Task: estimate the PBEsol (partly with r2SCAN force constants) + T-matrix and Boltzmann transport result for the point defect Zn(Si) in 4H-carborundum (4H polytype, hexagonal (h) Si site, charge -2, no free-carrier scattering, averaged over directions) (remark: the same calculation in r2SCAN missed its lab check on dopants that give free carriers; the defect's scattering is probably a little low; from a small supercell, whose images affect the defect strongly).
Answer: κ_L at 300 K with 1 × 10¹⁷ defects/cm³ 423 W/m-K, phonon heat conductivity for 1 × 10¹⁸ defects per cubic centimetre at 300 K 404 W/m-K, lattice heat conductivity for 1 × 10¹⁹ defects per cubic centimeter at 300 K 329 W/m-K, κ_ph (T = 300 K, N_def = 1 × 10²⁰ cm⁻³) 192 W/m-K and lattice thermal conductivity (LTC) with 1 × 10^21 defects/cm^3 at T = 300 K 85.7 W/m-K